Crystal; System; Functional; Remark; Result
Ge-I; Sb substitutional adjacent to a N substitutional, at the measured lattice, charge 0, C3v symmetry, atom: the defect's N, with 3 Ge as neighbours; DFT (r2SCAN); -; "single-atom (Einstein) wavenumber (stiffest axis, with all other atoms held) 544 cm-1; single-atom (Einstein) wavenumber (middle axis, with all other atoms held) 543 cm-1; single-atom (Einstein) wavenumber (softest axis, with all other atoms held) 223 cm-1"
amorphous In2O3; "O atom (bonded to 3 In; 3.25 Å from the defect) at an O vacancy (charge 0; the missing O was bonded to 4 In; nearest metals In at 1.8 Å, In at 2.0 Å, In at 2.6 Å, In at 3.0 Å and In at 3.7 Å)"; DFT (r2SCAN); "not checked against measurements; a learned potential made the glass; it may ionize in a larger cell; with the core hole its sign may differ"; "initial-state O 1s binding-energy shift (relative to its element's mean in the defect-free film) -0.33 eV; initial-state O 1s binding-energy shift (relative to the same atom without the defect) -0.05 eV"